Crystal  Case  Functional  Remark  Result
antipolar Pbca ZrO2 doped with 6.25 cat.% Si that successively fills adjacent cation planes perpendicular to the b axis of the polar phase  Zr30Si2O64 cell at its equilibrium lattice parameters  r²SCAN+rVV10  -  mean q_B(Si) 3.28 e; mean q_B(Zr) 2.69 e; mean q_B(O) -1.36 e
monoclinic P21/c Hf0.5Zr0.5O2 doped with 6.25% Si on the cation sites  polar-phase (001) in-plane lattice, ε_∥ = -1%, this phase in its lowest-energy epitaxial orientation, single quasirandom Hf15Zr15Si2O64 supercell  r²SCAN+rVV10  the monoclinic phase is strongly distorted  mean q_B(Si) 3.29 e; mean q_B(Hf) 2.72 e; mean q_B(Zr) 2.69 e; mean q_B(O) -1.37 e